Simulation summary

Within HISS, a (10-10)-oriented CoIr2Sc3 surface (#164) (7.7 Å film) is found to have a computed band gap of 0.0 eV.

Within PBEsol, PbSn3Ti12 (#44) is found to have a computed band gap of 0.0 eV.

a (001)-oriented pyroxene-type GaBiO3 surface (14.9 Å film) was studied in r2SCAN, where its computed band gap equals 2.3 eV.

Within vdW-DF3-opt2, a (010)-oriented InSrClBr2 surface (#11) (14.1 Å film) is found to have a computed band gap of 3.2 eV.

RhRu3 (#44) was studied in HSEsol, where its computed band gap equals 0.0 eV.

Within HSE06, the (010) surface of SrCa2Te3 (Immm) (9.6 Å film) is found to have a computed band gap of 2.6 eV.

The (110) surface of LaAgZn2 (Fm-3m) (7.2 Å film) was studied in HSE06, where its computed band gap equals 0.0 eV.

a (101)-oriented CuIr4 surface (#87) (9.6 Å film) was studied in HSEsol, where its computed band gap equals 0.0 eV.

Within HSE03, Sc4Sn2N (I4/mmm) is found to have a computed band gap of 0.0 eV.

Within HSE06, a (010)-oriented Hg3STe2 surface (#36) (7.7 Å film) is found to have a computed band gap of 1.4 eV.

Within HSE06, the (110) surface of HgZn2S3 (P21) (11.4 Å film) is found to have a computed band gap of 2.6 eV.

a (110)-oriented CaSr2BN3 surface (#123) (10.4 Å film) was studied in HISS, where its computed band gap equals 1.9 eV.

Within HISS, a (100)-oriented Ga2Zn2Sc surface (#139) (3.9 Å film) is found to have a computed band gap of 0.0 eV.

Within HSE06, a (110)-oriented Zn3NiZr4 surface (#123) (4.6 Å film) is found to have a computed band gap of 0.0 eV.

Within optB88-vdW, a (110) film of BaGa2Al4 (about 9 Å thick (on the ordered crystal's own axes), with In for the outermost Ga) is found to have a computed band gap of 0.0 eV.

Within PBEsol, the (11-20) surface of BaGdO2 (R-3m) (3.5 Å film) is found to have a computed band gap of 0.0 eV.

Within HISS, the (100) surface of Pt2Pd2Ni5 (C2/m) (10.4 Å film) is found to have a computed band gap of 0.0 eV.

The (001) surface of Ti8Al (I4/mmm) (7.9 Å film) was studied in vdW-DF3-opt2, where its computed band gap equals 0.0 eV.

Within HSEsol, MoMn2Si (C2/m) is found to have a computed band gap of 0.0 eV.

a (100)-oriented FeCd4OSe4 surface (#82) (4.5 Å film) was studied in HSE06, where its computed band gap equals 0.4 eV.

Within r²SCAN+D3(BJ), Ga2Mg2S5 (#12) is found to have a computed band gap of 1.9 eV.

Within r2SCAN, a (11-20)-oriented In2AgAuNi surface (#156) (4.4 Å film) is found to have a computed band gap of 0.0 eV.

AcLaTl2Te2Se2 (P2/m) was studied in r2SCAN, where its computed band gap equals 1.6 eV.

a (11-20)-oriented CrRbSe2 surface (#160) (3.8 Å film) was studied in SCAN+rVV10, where its computed band gap equals 0.0 eV.